Simulation summary

We ran DFT (r2SCAN) on La3Fe [#62] and found that its mean atomic volume is 30.8 Å3/atom. We ran DFT (r2SCAN) on BaCu6As4 [#139] and found that its electrical resistivity of a square nanowire 8 nm wide at 300 K (r2SCAN, with any SOC correction) is 34.6 uOhm cm, its Drude relaxation time at 300 K (r2SCAN, with any spin-orbit correction) is 7.7 fs, its phonon-limited resistivity at 77 K from the Ziman formula (r2SCAN, including any spin-orbit correction) is 6.62 uOhm cm, its plasma frequency (r2SCAN, with any SOC correction) is 4.37 eV, its phonon-limited TCR at 300 K (r2SCAN, including any SOC correction) is 0.348 % per K and its maximum-to-minimum directional resistivity ratio is 3.48.